First-principles data

Compound; Symmetry; System; Theory; Remark; Result
Zr6C3N2; C2/m; neutral N vacancy, 33-atom cell, from the pure elements; r²SCAN; -; formation enthalpy 4.0 eV
monoclinic HfSe₃; #11; Mg_Se center (site 3 of 3), sublattice concentration 1/24; N12; doubtful: it includes the strain energy of another functional's geometry; substitution energy E_sub 2.0 eV
orthorhombic SnGa₃La₄; #25; Zn_Ga center (site 1 of 3), sublattice concentration 1/12; HSE; -; substitution energy E_sub 1.0 eV
monoclinic Zn₄Mg₃O₇; #5; V_O⁰ center (site 2 of 4), 28-atom supercell, referenced to the pure elements; HSE; doubtful: it includes the strain energy of another functional's geometry; formation enthalpy 4.5 eV
Ba4SrSn3O12; Im-3m; neutral Sr-on-Ba antisite, 40-atom cell, from the pure elements; GGA-PBEsol; -; formation enthalpy 0.4 eV
tetragonal Ga₂ZnV(100) surface; #119; 5.4 Å slab; LDA; -; "density of states within about 0.2 eV of the Fermi energy 0.879 states/eV per atom; spin polarisation in the vicinity of the Fermi level -3.89 %; max. atomic spin moment ms 2.010 μB"
LaPd3RhHg; R3m; -; HSEsol; -; density of states within about 0.4 eV of the Fermi energy 0.373 states/eV per atom
monoclinic Zn₂SSe; #6; V_S⁰ center (site 2 of 4), 32-atom supercell, referenced to the pure elements; HSE; -; formation enthalpy 3.9 eV